Calculated properties

GaAl4PSb4 (space group Imm2, #44)
functional: HSE06
formation enthalpy: -0.32 eV/atom

Ru2CoAg (space group P3m1, #156)
functional: r2SCAN
formation enthalpy: 0.27 eV/atom

La2Ni3Au4 (space group Fmmm, #69)
functional: WC
remark: doubtful: it includes the strain energy of another functional's geometry
formation enthalpy: -0.47 eV/atom

Co2Al5 (space group P63/mmc, #194)
functional: MS0
remark: doubtful: it includes the strain energy of another functional's geometry
formation enthalpy: -0.46 eV/atom
lab value: formation enthalpy = -70 kcal/mol (298 K)

In2AuCoSb2 (space group R-3m, #166)
functional: PET-OMat-S (machine-learned potential)
formation enthalpy: -0.07 eV/atom

VSi2O6 (space group C2/c, #15)
functional: r²SCAN+rVV10
remark: doubtful: it includes the strain energy of another functional's geometry
formation enthalpy: -2.86 eV/atom

In8N4P2SbAs (space group P1)
functional: SOGGA
remark: doubtful: it includes the strain energy of another functional's geometry
formation enthalpy: 0.18 eV/atom

V4Rh5 (space group I4/mmm, #139)
functional: PET-OMat-S (machine-learned potential)
formation enthalpy: -0.32 eV/atom